Computed values

Q: What does TPSS give for AlGa2InS2Se2 (No. 156) (1 + 1 superlattice)?
A: The effective mass of electrons is 0.19 m₀.

Task: estimate the WC result for SiTa (No. 62).
Answer: average DOS within approximately ±0.4 eV of the Fermi level 0.536 states/eV per atom

Q: What does PBEsol+U+SOC give for PbFCl-type FNdS?
A: The largest local spin magnetic moment μ_spin is 2.808 μ_B and the maximum absolute m_orb over all atomic sites is 2.249 μ_B.

Task: estimate the MS-PBEl result for C2CdHgN4 (No. 166) (2 + 2 superlattice).
Answer: effective mass of electrons 0.82 m₀

Q: What does r2SCAN give for Hf2RuTa2W (No. 25) (2 + 2 superlattice)?
A: The average distance d_avg from Hf to the 14 nearest atoms is 3.061 angstrom.

Q: What does HSE06 give for YScN2 (P4/mmm) (3 + 3 superlattice)?
A: The ΔEf is -2.0 eV per atom.

Q: What does SCAN+rVV10 give for YCu3As2 (P-3m1)?
A: The average DOS within approximately ±0.4 eV of the Fermi level is 0.098 states/eV per atom.

Task: estimate the AM05 result for CoMn2RhZn4 (No. 123) (2 + 2 superlattice).
Answer: average DOS within approximately ±0.4 eV of the Fermi level 0.661 states/eV per atom, degree of spin polarisation around EF -46.36 % and largest local spin magnetic moment μ_spin 3.539 μ_B